Simulation summary

We ran r²SCAN on interstitial O in RuAl (Pm-3m, cubic) (CsCl prototype, 108 atoms in the defect-free supercell) and found that its largest eigenvalue of the elastic dipole tensor is 14.2 eV.